Calculated properties

With RPBE at r2SCAN's lattice, we obtain for Be on Ga's site next to Sn on Ga's site in β-Ga2O3 (C2/m) (charge 0, at a 4-fold site of Ga and a 6-fold site of Ga, Cs symmetry) a mean separation of the defect's beryllium atom from 3 neighbouring oxygen atoms of 1.643 Å.